Calculated properties

Task: estimate the r2SCAN result for CaAl3Zn [I4mm] (on the lattice of CaMg3Zn).
Answer: DOS near EF (about ±0.2 eV) 0.273 states/eV per atom, direction-averaged Drude plasma frequency 4.674 eV, in-plane Drude plasma frequency 5.432 eV, unscreened plasma frequency along c 2.553 eV, directionally averaged resistivity–mean free path product 21.69 10⁻¹⁶ Ω m² and basal-plane ρλ 16.75 10⁻¹⁶ Ω m²

Q: What does r2SCAN give for hexagonal Hf₂SiN [P6₃/mmc, hexagonal]?
A: The DOS near EF (about ±0.2 eV) is 0.322 states/eV per atom.

Q: What does PBEsol give for rhombohedral Sr₂Au₃Ge [R3̄m, rhombohedral]?
A: The DOS near EF (about ±0.2 eV) is 0.394 states/eV per atom.

Q: What does PBEsol give for cubic Au₇Ge [Fm3̄m, cubic]?
A: The DOS near EF (about ±0.2 eV) is 0.278 states/eV per atom.

Task: estimate the HSE06 result for CuAl3 [P4/nmm] (on the lattice of AgAl3) (remark: doubtful: differences from other cells or methods may come from unequal k-meshes, smearings or other settings).
Answer: DOS near EF (about ±0.2 eV) 0.297 states/eV per atom

Task: estimate the mBEEF result for trigonal ZrTi₂Se₆ [P3̄m1, trigonal] (uniaxially strained by -3.6% along [11̄00]).
Answer: DOS near EF (about ±0.2 eV) 0.162 states/eV per atom

Task: estimate the HSE06 result for orthorhombic MnCoNi₄ [Pmm2, orthorhombic] (at 10 gigapascals) (remark: doubtful: the cell isn't fully relaxed).
Answer: DOS near EF (about ±0.2 eV) 0.314 states/eV per atom, DOS spin polarization near EF -32.01 % and maximum atom-resolved spin moment 3.923 μB

Task: estimate the r2SCAN+rVV10 result for CoIn [Pm-3m].
Answer: DOS near EF (about ±0.2 eV) 0.593 states/eV per atom, mean Fermi velocity ⟨vF⟩ 5.359 10⁵ m/s, DOS spin polarization near EF -26.50 % and maximum atom-resolved spin moment 0.896 μB

Task: estimate the LDA result for hexagonal Pt₃In [P6₃/mmc, hexagonal].
Answer: DOS near EF (about ±0.2 eV) 0.810 states/eV per atom and relative energy vs. the Pm3̄m polymorph 49.99 meV/atom

Q: What does r2SCAN give for orthorhombic NbCr₂Si [Ama2, orthorhombic] (same cell size and shape as Ta₂NbSi)?
A: The DOS near EF (about ±0.2 eV) is 0.640 states/eV per atom, the DOS spin polarization near EF is 23.32 % and the maximum atom-resolved spin moment is 3.329 μB.

Task: estimate the HSE06 result for hexagonal CoS [P6₃/mmc, hexagonal] (same cell size and shape as TaS).
Answer: DOS near EF (about ±0.2 eV) 0.334 states/eV per atom, DOS spin polarization near EF 100 % and maximum atom-resolved spin moment 1.441 μB

Task: estimate the LDA result for IrPdAl4 [C2/m].
Answer: DOS near EF (about ±0.2 eV) 0.240 states/eV per atom

Task: estimate the LDA result for rhombohedral Hf₃S₂SeTe₃ [R3, rhombohedral] (-2% (0001) biaxial strain).
Answer: DOS near EF (about ±0.2 eV) 0.275 states/eV per atom

Q: What does r2SCAN give for tetragonal Cu₂PtNiAl₂ [P4mm, tetragonal]?
A: The DOS near EF (about ±0.2 eV) is 0.387 states/eV per atom.

Task: estimate the HSE06 result for WGeSi [Cmmm].
Answer: DOS near EF (about ±0.2 eV) 0.069 states/eV per atom, modulus of rigidity (Hill average) 192.9 GPa, isotropic Young's modulus in the Voigt–Reuss–Hill (VRH) scheme 447.6 GPa, ν_VRH 0.160, longitudinal sound speed in the polycrystalline material 6.545 km s⁻¹ and polycrystalline transverse sound velocity 4.163 km s⁻¹

Task: estimate the optB88-vdW result for SrCu2GaSn [Imm2] (on the lattice of SrAg2GaSn).
Answer: DOS near EF (about ±0.2 eV) 0.538 states/eV per atom

Q: What does optB88-vdW give for 1T-TaS2 [P-3m1] (+3.6% uniaxial strain along [11-20], other dimensions held)?
A: The DOS near EF (about ±0.2 eV) is 0.589 states/eV per atom, the mean Fermi velocity ⟨vF⟩ is 4.698 10⁵ m/s, the total energy per atom referenced to zero strain is 12.93 meV/atom and the axial stress under uniaxial loading (tensile positive) is 5.461 GPa.

Task: estimate the SCAN+rVV10 result for L12 NbRu₃ [Pm3̄m, cubic] (uniaxially strained by +2% along [001]).
Answer: DOS near EF (about ±0.2 eV) 1.017 states/eV per atom, mean Fermi velocity ⟨vF⟩ 5.112 10⁵ m/s, total energy per atom referenced to zero strain 5.067 meV/atom and axial stress under uniaxial loading (tensile positive) 5.818 GPa

Q: What does r2SCAN give for orthorhombic Ti₂GaGe₃ [Amm2, orthorhombic] (+0.8% (001) biaxial strain)?
A: The DOS near EF (about ±0.2 eV) is 0.314 states/eV per atom, the total energy per atom referenced to zero strain is 1.911 meV/atom and the average in-plane normal stress (+ tensile, − compressive) is 2.303 GPa.

Q: What does r2SCAN give for tetragonal Co₂Al₃ [I4/mmm, tetragonal]?
A: The DOS near EF (about ±0.2 eV) is 0.267 states/eV per atom, the DOS spin polarization near EF is 54.61 % and the maximum atom-resolved spin moment is 0.766 μB.

Task: estimate the r2SCAN+D4 result for rhombohedral ordered Ga₀.₅Al₀.₅O [R3̄m, rhombohedral] (uniaxially strained by +2.4% along [11̄00]).
Answer: DOS near EF (about ±0.2 eV) 0.017 states/eV per atom

Task: estimate the HISS result for monoclinic CSi₃ [Cm, monoclinic].
Answer: DOS near EF (about ±0.2 eV) 0.021 states/eV per atom

Task: estimate the r2SCAN+rVV10 result for ThCr2Si2-type SrCo₂Si₂ [I4/mmm, tetragonal] (-0.5% (001) biaxial strain).
Answer: DOS near EF (about ±0.2 eV) 0.324 states/eV per atom, total energy per atom referenced to zero strain 0.599 meV/atom and average in-plane normal stress (+ tensile, − compressive) -1.120 GPa

Task: estimate the mBEEF result for hexagonal ordered Mg₀.₅Zn₁.₅Pt [P6/mmm, hexagonal].
Answer: DOS near EF (about ±0.2 eV) 0.297 states/eV per atom